{"formula": "wurtzite GaN", "sg": "P63mc", "case": "As on N's site next to F on N's site, charge 0", "xc": "DFT-r2SCAN", "remark": "such values missed their lab check", "initial-state N 1s binding-energy shift from the perfect crystal (one atom 2.6 Å from the defect's centre) [eV]": 0.09, "initial-state N 1s binding-energy shift from the perfect crystal (mean over 2 atoms 3.2 Å from the defect's centre) [eV]": -0.33, "initial-state N 1s binding-energy shift from the perfect crystal (one atom 3.3 Å from the defect's centre) [eV]": 0.00, "initial-state N 1s binding-energy shift from the perfect crystal (one atom 3.5 Å from the defect's centre) [eV]": 0.38, "initial-state N 1s binding-energy shift from the perfect crystal (one atom 3.9 Å from the defect's centre) [eV]": 0.04, "initial-state N 1s binding-energy shift from the perfect crystal (one atom 4.0 Å from the defect's centre) [eV]": 0.18}
{"formula": "beta-silicon nitride", "case": "C incorporated on the Si sublattice adjacent to C incorporated on the Si sublattice (C_Si–C_Si), q = -2", "xc": "DFT-r2SCAN", "remark": "such values missed their lab check", "initial-state N 1s binding-energy shift from the perfect crystal (one atom 6.0 Å from the defect's centre) [eV]": -1.03}
{"formula": "h-BN", "sg": "P63/mmc", "case": "N on B's site, at the measured lattice, charge 0", "xc": "DFT-r2SCAN", "remark": "such values missed their lab check", "initial-state N 1s binding-energy shift from the perfect crystal (one atom 0.0 Å from the defect's centre) [eV]": 3.87, "initial-state N 1s binding-energy shift from the perfect crystal (mean over 3 atoms 1.5 Å from the defect's centre) [eV]": 1.40, "initial-state N 1s binding-energy shift from the perfect crystal (mean over 3 atoms 2.9 Å from the defect's centre) [eV]": 0.05, "initial-state N 1s binding-energy shift from the perfect crystal (one atom 3.0 Å from the defect's centre) [eV]": -0.17}
{"formula": "wurtzite aluminum nitride", "sg": "#186", "case": "B incorporated on the Al sublattice adjacent to the N self-interstitial (B_Al–N_i), q = -1", "xc": "DFT-r2SCAN", "remark": "such values missed their lab check", "initial-state N 1s binding-energy shift from the perfect crystal (one atom 0.7 Å from the defect's centre) [eV]": -0.29, "initial-state N 1s binding-energy shift from the perfect crystal (one atom 1.8 Å from the defect's centre) [eV]": -0.78, "initial-state N 1s binding-energy shift from the perfect crystal (one atom 2.0 Å from the defect's centre) [eV]": -0.35, "initial-state N 1s binding-energy shift from the perfect crystal (mean over 2 atoms 2.1 Å from the defect's centre) [eV]": -0.18, "initial-state N 1s binding-energy shift from the perfect crystal (mean over 2 atoms 3.2 Å from the defect's centre) [eV]": -0.79, "initial-state N 1s binding-energy shift from the perfect crystal (mean over 2 atoms 4.4 Å from the defect's centre) [eV]": -0.63}